We ran Boltzmann equation in r2SCAN, with Y's mass set to 45 on YScSiO5 in C2/c (temperature: 300, mass of: Y, mass: 45.0) and found that its share of the lattice thermal conductivity that is tunnelling between modes at 300 K by the Boltzmann equation in r2SCAN, with one element's mass changed is 14.45 %, its share of the heat-carrying phonons' scattering that is by four-phonon collisions at 300 K by the Boltzmann equation in r2SCAN, with one element's mass changed is 7.0 %, its free path beyond which half of the heat is carried at 300 K by the Boltzmann equation in r2SCAN, with one element's mass changed is 29.5 nm, its lattice thermal conductivity along a at 300 K by the Boltzmann equation in r2SCAN, with one element's mass changed is 4.66 W/(m K), its lattice thermal conductivity along b at 300 K by the Boltzmann equation in r2SCAN, with one element's mass changed is 4.91 W/(m K) and its lattice thermal conductivity along c at 300 K by the Boltzmann equation in r2SCAN, with one element's mass changed is 4.61 W/(m K).

We ran Boltzmann equation in r2SCAN, with Zn's mass set to 9 on ordered Cd0.5Zn0.5S in P-4m2 (temperature: 300, mass of: Zn, mass: 9.0) and found that its share of the lattice thermal conductivity that is tunnelling between modes at 300 K by the Boltzmann equation in r2SCAN, with one element's mass changed is 0.58 %, its share of the heat-carrying phonons' scattering that is by four-phonon collisions at 300 K by the Boltzmann equation in r2SCAN, with one element's mass changed is 13.6 %, its free path beyond which half of the heat is carried at 300 K by the Boltzmann equation in r2SCAN, with one element's mass changed is 91.2 nm, its lattice thermal conductivity along a at 300 K by the Boltzmann equation in r2SCAN, with one element's mass changed is 13.91 W/(m K), its lattice thermal conductivity along b at 300 K by the Boltzmann equation in r2SCAN, with one element's mass changed is 13.91 W/(m K) and its lattice thermal conductivity along c at 300 K by the Boltzmann equation in r2SCAN, with one element's mass changed is 10.73 W/(m K).

We ran Boltzmann equation in r2SCAN+D4, with Te's mass set to 79 on SiTe in Cmc21 (temperature: 300, mass of: Te, mass: 79.0) and found that its share of the lattice thermal conductivity that is tunnelling between modes at 300 K by the Boltzmann equation in r2SCAN, with one element's mass changed is 0.33 %, its share of the heat-carrying phonons' scattering that is by four-phonon collisions at 300 K by the Boltzmann equation in r2SCAN, with one element's mass changed is 10.2 %, its free path beyond which half of the heat is carried at 300 K by the Boltzmann equation in r2SCAN, with one element's mass changed is 33.4 nm, its lattice thermal conductivity along a at 300 K by the Boltzmann equation in r2SCAN, with one element's mass changed is 15.83 W/(m K), its lattice thermal conductivity along b at 300 K by the Boltzmann equation in r2SCAN, with one element's mass changed is 1.47 W/(m K) and its lattice thermal conductivity along c at 300 K by the Boltzmann equation in r2SCAN, with one element's mass changed is 16.79 W/(m K).

When SrZnOTe in P63mc (temperature: 300, mass of: Sr, mass: 177.0) is calculated with Boltzmann equation in r2SCAN, with Sr's mass set to 177, the share of the lattice thermal conductivity that is tunnelling between modes at 300 K by the Boltzmann equation in r2SCAN, with one element's mass changed is 1.18 %, the share of the heat-carrying phonons' scattering that is by four-phonon collisions at 300 K by the Boltzmann equation in r2SCAN, with one element's mass changed is 13.5 %, the free path beyond which half of the heat is carried at 300 K by the Boltzmann equation in r2SCAN, with one element's mass changed is 24.1 nm, the lattice thermal conductivity along a at 300 K by the Boltzmann equation in r2SCAN, with one element's mass changed is 5.54 W/(m K), the lattice thermal conductivity along b at 300 K by the Boltzmann equation in r2SCAN, with one element's mass changed is 5.54 W/(m K) and the lattice thermal conductivity along c at 300 K by the Boltzmann equation in r2SCAN, with one element's mass changed is 2.16 W/(m K).

We ran Boltzmann equation in r2SCAN, with In's mass set to 27 on CuInSeS in I212121 (temperature: 300, mass of: In, mass: 27.0) and found that its share of the lattice thermal conductivity that is tunnelling between modes at 300 K by the Boltzmann equation in r2SCAN, with one element's mass changed is 2.59 %, its share of the heat-carrying phonons' scattering that is by four-phonon collisions at 300 K by the Boltzmann equation in r2SCAN, with one element's mass changed is 14.3 %, its free path beyond which half of the heat is carried at 300 K by the Boltzmann equation in r2SCAN, with one element's mass changed is 149.8 nm, its lattice thermal conductivity along a at 300 K by the Boltzmann equation in r2SCAN, with one element's mass changed is 4.36 W/(m K), its lattice thermal conductivity along b at 300 K by the Boltzmann equation in r2SCAN, with one element's mass changed is 4.58 W/(m K) and its lattice thermal conductivity along c at 300 K by the Boltzmann equation in r2SCAN, with one element's mass changed is 4.34 W/(m K).

When Be4WO7 in F-43m (temperature: 300, mass of: W, mass: 48.0) is calculated with Boltzmann equation in r2SCAN, with W's mass set to 48, the share of the lattice thermal conductivity that is tunnelling between modes at 300 K by the Boltzmann equation in r2SCAN, with one element's mass changed is 1.57 %, the share of the heat-carrying phonons' scattering that is by four-phonon collisions at 300 K by the Boltzmann equation in r2SCAN, with one element's mass changed is 2.9 %, the free path beyond which half of the heat is carried at 300 K by the Boltzmann equation in r2SCAN, with one element's mass changed is 150.2 nm, the lattice thermal conductivity along a at 300 K by the Boltzmann equation in r2SCAN, with one element's mass changed is 58.61 W/(m K), the lattice thermal conductivity along b at 300 K by the Boltzmann equation in r2SCAN, with one element's mass changed is 58.61 W/(m K) and the lattice thermal conductivity along c at 300 K by the Boltzmann equation in r2SCAN, with one element's mass changed is 58.61 W/(m K).

We ran Boltzmann equation in r2SCAN, with Sn's mass set to 28.1 on Li2ZnSnTe4 in I-42m (temperature: 300, mass of: Sn, mass: 28.1) and found that its share of the lattice thermal conductivity that is tunnelling between modes at 300 K by the Boltzmann equation in r2SCAN, with one element's mass changed is 1.43 %, its share of the heat-carrying phonons' scattering that is by four-phonon collisions at 300 K by the Boltzmann equation in r2SCAN, with one element's mass changed is 19.0 %, its free path beyond which half of the heat is carried at 300 K by the Boltzmann equation in r2SCAN, with one element's mass changed is 55.1 nm, its lattice thermal conductivity along a at 300 K by the Boltzmann equation in r2SCAN, with one element's mass changed is 6.92 W/(m K), its lattice thermal conductivity along b at 300 K by the Boltzmann equation in r2SCAN, with one element's mass changed is 6.92 W/(m K) and its lattice thermal conductivity along c at 300 K by the Boltzmann equation in r2SCAN, with one element's mass changed is 3.21 W/(m K).

We ran Boltzmann equation in r2SCAN, with Hg's mass set to 65.4 on CuHg2AlS4 in I-4 (temperature: 300, mass of: Hg, mass: 65.4) and found that its share of the lattice thermal conductivity that is tunnelling between modes at 300 K by the Boltzmann equation in r2SCAN, with one element's mass changed is 10.27 %, its share of the heat-carrying phonons' scattering that is by four-phonon collisions at 300 K by the Boltzmann equation in r2SCAN, with one element's mass changed is 31.4 %, its free path beyond which half of the heat is carried at 300 K by the Boltzmann equation in r2SCAN, with one element's mass changed is 71.0 nm, its lattice thermal conductivity along a at 300 K by the Boltzmann equation in r2SCAN, with one element's mass changed is 1.59 W/(m K), its lattice thermal conductivity along b at 300 K by the Boltzmann equation in r2SCAN, with one element's mass changed is 1.59 W/(m K) and its lattice thermal conductivity along c at 300 K by the Boltzmann equation in r2SCAN, with one element's mass changed is 1.74 W/(m K).

When AuAsO4 in C2/c (temperature: 300, mass of: O, mass: 300.0) is calculated with Boltzmann equation in r2SCAN, with O's mass set to 300, the share of the lattice thermal conductivity that is tunnelling between modes at 300 K by the Boltzmann equation in r2SCAN, with one element's mass changed is 4.91 %, the share of the heat-carrying phonons' scattering that is by four-phonon collisions at 300 K by the Boltzmann equation in r2SCAN, with one element's mass changed is 22.6 %, the free path beyond which half of the heat is carried at 300 K by the Boltzmann equation in r2SCAN, with one element's mass changed is 14.7 nm, the lattice thermal conductivity along a at 300 K by the Boltzmann equation in r2SCAN, with one element's mass changed is 2.89 W/(m K), the lattice thermal conductivity along b at 300 K by the Boltzmann equation in r2SCAN, with one element's mass changed is 1.27 W/(m K) and the lattice thermal conductivity along c at 300 K by the Boltzmann equation in r2SCAN, with one element's mass changed is 2.90 W/(m K).

We ran Boltzmann equation in r2SCAN, with Hg's mass set to 65.4 on Hg2ZnS3 in Cmc21 (temperature: 300, mass of: Hg, mass: 65.4) and found that its share of the lattice thermal conductivity that is tunnelling between modes at 300 K by the Boltzmann equation in r2SCAN, with one element's mass changed is 11.74 %, its share of the heat-carrying phonons' scattering that is by four-phonon collisions at 300 K by the Boltzmann equation in r2SCAN, with one element's mass changed is 37.8 %, its free path beyond which half of the heat is carried at 300 K by the Boltzmann equation in r2SCAN, with one element's mass changed is 21.0 nm, its lattice thermal conductivity along a at 300 K by the Boltzmann equation in r2SCAN, with one element's mass changed is 1.58 W/(m K), its lattice thermal conductivity along b at 300 K by the Boltzmann equation in r2SCAN, with one element's mass changed is 1.59 W/(m K) and its lattice thermal conductivity along c at 300 K by the Boltzmann equation in r2SCAN, with one element's mass changed is 1.73 W/(m K).

When monazite-type CaSeO4 (temperature: 300, mass of: Ca, mass: 138.9) is calculated with Boltzmann equation in r2SCAN, with Ca's mass set to 138.9, the share of the lattice thermal conductivity that is tunnelling between modes at 300 K by the Boltzmann equation in r2SCAN, with one element's mass changed is 24.95 %, the share of the heat-carrying phonons' scattering that is by four-phonon collisions at 300 K by the Boltzmann equation in r2SCAN, with one element's mass changed is 13.1 %, the free path beyond which half of the heat is carried at 300 K by the Boltzmann equation in r2SCAN, with one element's mass changed is 6.9 nm, the lattice thermal conductivity along a at 300 K by the Boltzmann equation in r2SCAN, with one element's mass changed is 1.40 W/(m K), the lattice thermal conductivity along b at 300 K by the Boltzmann equation in r2SCAN, with one element's mass changed is 1.33 W/(m K) and the lattice thermal conductivity along c at 300 K by the Boltzmann equation in r2SCAN, with one element's mass changed is 1.35 W/(m K).

We ran Boltzmann equation in r2SCAN+rVV10, with Y's mass set to 45 on YSc3S6 in R-3 (temperature: 300, mass of: Y, mass: 45.0) and found that its share of the lattice thermal conductivity that is tunnelling between modes at 300 K by the Boltzmann equation in r2SCAN, with one element's mass changed is 14.19 %, its share of the heat-carrying phonons' scattering that is by four-phonon collisions at 300 K by the Boltzmann equation in r2SCAN, with one element's mass changed is 7.0 %, its free path beyond which half of the heat is carried at 300 K by the Boltzmann equation in r2SCAN, with one element's mass changed is 59.8 nm, its lattice thermal conductivity along a at 300 K by the Boltzmann equation in r2SCAN, with one element's mass changed is 3.58 W/(m K), its lattice thermal conductivity along b at 300 K by the Boltzmann equation in r2SCAN, with one element's mass changed is 3.58 W/(m K) and its lattice thermal conductivity along c at 300 K by the Boltzmann equation in r2SCAN, with one element's mass changed is 3.78 W/(m K).